Formula & Symmetry & Case & Method & Remark & Result \\
\hline
θ-aluminum oxide & - & (Si_Al–Mg_Al) defect complex, charge +1, spin 1/2, on the Al site with 4 O at a mean 1.77 Å and the Al site with 6 O at a mean 1.93 Å, about C1 symmetry, nucleus: Si with 4 O at 1.62 to 1.67 Å, part of the defect, 4.38 Å from the atom with the most spin & r2SCAN on HSE06 geometries & HSE06, which gave the structure, may spread the hole too far; the isotropic part lacks core polarization & Fermi-contact hyperfine coupling a for silicon-29 0.32 MHz; axial spin-dipolar term b of the ²⁹Si A-tensor (A∥ = a_iso + 2b) -0.17 MHz \\
Zn4SeS3 & P-43m & interstitial Cr, an ordered alloy & DD-RSH-CAM & a lower state may be missing; this method missed its lab check on levels & zero-phonon line for electron capture in charge state +2 1.91 eV; Franck–Condon relaxation energy on electron trapping by the +2 charge state 0.43 eV; vertical emission energy for radiative electron capture by the +2 state 1.48 eV; spectral width of the emission at T = 300 K (e⁻ capture, initial q = +2) 0.37 eV \\
m-hafnia & - & Cu_i center, defect charge +1, conc. 1E20 cm-3, w/o free-carrier scattering, directional avg. & r2SCAN + T-matrix and Boltzmann transport & this method missed its lab check on dopants that give free carriers; the defect's scattering is probably a little low; the host's anharmonic force constants fit less well than usual & phononic thermal conductivity kph at 200 K 17.2 W/m-K; phononic thermal conductivity kph at 400 K 8.58 W/m-K; phononic thermal conductivity kph at 600 K 5.92 W/m-K \\
otherwise hydrogen-terminated Ge(001) 2x1 surface & - & reaction I* + H* → HI(g) (recombinative desorption) at the two atoms of one dimer (Ge-I and Ge-H), lateral cell area of 2.56 nm² & RPBE//r2SCAN+rVV10 & not checked against measurements & reaction energy with products at infinite separation 1.67 eV \\